a RhIrTa(10-10) slab [P6_3/mmc, no. 194] (film thickness 7.6 Å) was studied in rMS-RPBEl, where its vacuum work function equals 3.73 eV. Within r²SCAN, an InPtCe(10-10) slab [P-62m, no. 189] (film thickness 13.0 Å) is found to have a vacuum work function of 3.01 eV. an InNiCoHf(1 1 0) slab [F-43m, no. 216] (film thickness 6.6 Å) was studied in HSE (remark: doubtful), where its vacuum work function equals 4.22 eV. an Ag4AuPd(0 1 0) slab [C2/m, no. 12] (film thickness 6.1 Å) was studied in GGA-PBEsol (remark: doubtful), where its vacuum work function equals 4.68 eV. Within r2SCAN+SOC, a Ga2CaSr2Ge2(0 1 0) slab [Immm, no. 71] (film thickness 4.6 Å) is found to have a vacuum work function of 2.80 eV. Within GGA-PBEsol, a MoVSi(10-10) slab [P-62m, no. 189] (film thickness 17.2 Å) is found to have a vacuum work function of 4.66 eV. Within DFT-LDA, an isolated sheet of Ta2PtS2Se4 [C2/m, no. 12] (2 monolayers) is found to have a vacuum work function of 5.48 eV. A (110) film of ZnAl3 (about 8 Å thick ({100} on the underlying cubic axes), with In for the outermost Al) was studied in r²SCAN, where its vacuum work function equals 3.89 eV. Within PBEsol+SOC, a slab cut parallel to the (001) plane of ZnNi4O5 (slab thickness ca. 7 Å, Miller indices {110} in the underlying cubic lattice, Mn substitution at the outermost Ni positions) is found to have a vacuum work function of 3.85 eV. Within DFT-LDA, an AlGaSc4N2(11-20) slab [P-6m2, no. 187] (film thickness 6.4 Å) is found to have a vacuum work function of 3.00 eV. The (110) surface of Sc5CN4 [I4/m] (10.1 Å film) was studied in GGA-PBEsol, where its vacuum work function equals 3.66 eV. a palladium trifluoride(10-10) slab [P321, no. 150] (film thickness 15.6 Å) was studied in r²SCAN, where its vacuum work function equals 8.15 eV. Within rVV10, an isolated sheet of Bi2InSe4 [R-3m, no. 166] (layer number N = 1) is found to have a vacuum work function of 5.15 eV. Within GGA-PBEsol, a CoTiGe2(1 0 0) slab [P4/nmm, no. 129] (film thickness 9.2 Å) is found to have a vacuum work function of 4.49 eV. Within r²SCAN, a SnAu2Sb(11-20) slab [R3m, no. 160] (film thickness 8.3 Å) is found to have a vacuum work function of 4.34 eV. Within r²SCAN, a GaCuPdIr(1 1 0) slab [F-43m, no. 216] (film thickness 4.2 Å) is found to have a vacuum work function of 4.97 eV.